DFT results

Task: estimate the r2SCANh result for Na2 Ni7 O14 [P-1].
Answer: ΔEf -1.1 eV atom⁻¹

Q: What does r2SCANh give for Ag2 Ge1 Mg1 Se4 [I-4]?
A: The electronic part of the relative permittivity (εel) is 6.38, the lowest Γ-point optical vibrational wavenumber is 24 cm^-1 and the highest zone-centre vibrational frequency including the LO shift is 305 cm^-1.

Q: What does r2SCAN+rVV10 give for Bi2Sn2Se5 [P-3m1]?
A: The shear elastic modulus is 24 GPa and the E-modulus is 59 GPa.

Task: estimate the r²SCAN result for a Ni1 Rh1 Sc4(100) slab [I422].
Answer: surface energy γ 1.4 J/m^2

Q: What does r²SCAN give for a Ge1 H1 La1(001) slab [Pnma]?
A: The surface energy γ is 1.0 J/m^2.

Q: What does r²SCAN give for the (100) surface of Pd2GaTe [P21/c]?
A: The vacuum work function is 4.8 eV.

Q: What does DD-r2SCANH with spin-orbit coupling give for ordered Mg0.5Zn0.5S [Pna2_1]?
A: The theoretical electronic band gap is 4.9 eV.

Task: estimate the HSE06 result for Ba2 Ce1 O6 Pb1 [R-3].
Answer: theoretical electronic band gap 3.8 eV

Q: What does Boltzmann equation in PBEsol give for Cr1 O6 Sc3 [R-3] (temperature: 300, grain: 20) (remark: without scattering by spins)?
A: The average lattice thermal conductivity at 300 K from the Boltzmann transport equation (PBEsol) is 17.03 W/mK, the phonon thermal conductivity κph in the direction where it is lowest, from the Boltzmann equation with the PBEsol functional at 300 K is 15.70 W/mK, the κL,max/κL,min at 300 K from the PBEsol phonon BTE is 1.13 and the average lattice thermal conductivity for a grain size of 20 nm at 300 K (BTE, PBEsol) is 5.76 W/mK.

Q: What does r²SCAN give for Co4 La3 Si4 [Immm]?
A: The volume is 18 Å3/atom.

Q: What does r2SCAN, with independent particles give for YIr3B2 [P6/mmm] (gap: HSE06)?
A: The thickness for OD 3 at 193 nm is 63 nm, the index of refraction of the film at 193 nm is 2.11 and the imaginary part of the film's refractive index at 193 nm is 1.66.

Q: What does r²SCAN give for Ge1 Mn1 Ru1 [C2/m]?
A: The max. atomic moment is 3.65 μB, the saturation magnetisation μ_0M_s is 0.09 T, the spin polarization ratio at the Fermi energy (absolute value) is 23 % and the energy change from FM to the most stable non-FM ordering is -26 meV per magnetic atom.

Q: What does r²SCAN give for a Fe1 O6 Sr4(11-20) slab [R-3c]?
A: The vacuum work function is 2.5 eV.

Task: estimate the r²SCAN result for Bi2 O6 Te1 [Cmce].
Answer: ΔEf -1.3 eV atom⁻¹

Experiment gives Bi4Se2S (R-3m) a density of 8.12 g/cm³ (laitakarite).
Q: What does vdW-DF3-opt2 give for laitakarite (Bi4Se2S)?
A: The D_calc is 8.19 g/cm3, the signed distance to the hull of all other phases (positive above) is 7 meV atom⁻¹ and the DOS at the Fermi level is 0.10 per eV per atom.

Task: estimate the r2SCAN+DMFT at 600 K with a fixed double counting, paramagnetic, from the conductivity under 0.5 eV result for TbFe3B2 [P6/mmm].
Answer: DMFT plasma energy from the partial conductivity sum rule with a cutoff of 0.5 eV 4.45 eV